Simulation summary

Crystal & Symmetry & Functional & Mean atomic volume [Å³ per atom] \\
\hline
Mn2Rh9Pd & P4/mmm & r2SCAN & 13.8 \\
CFe$_2$Ho$_2$Si$_2$ & C2/m & r2SCAN & 15.4 \\
Ir$_3$La$_2$MgSn$_4$ & P$\bar{4}$m2 & r2SCAN & 22.8 \\
Co$_4$Fe$_5$ & I4/mmm & r2SCAN & 11.4 \\